Simulation summary

BaPtSn3 (I4mm) by PET-OMat-S (machine-learned potential) → atomic volume 27.9 Å³ per atom
Ca2ScBiO6 (R-3) by DFT (r2SCAN) → direction-averaged hole mass mh (harmonic mean) 1.393 m₀, G_Hill 70.18 GPa, polycrystalline Young's modulus (Hill) 178.5 GPa, c11 266.8 GPa, c12 115.2 GPa
YSc3S8 (P1) by DFT (PBEsol) → compression modulus 83 GPa
sinoite (Si2N2O), biaxial ε∥ = +1.6%, (100) plane by DFT (r2SCAN) (remark: without LO-TO splitting) → highest Γ-point phonon frequency 1088 1/cm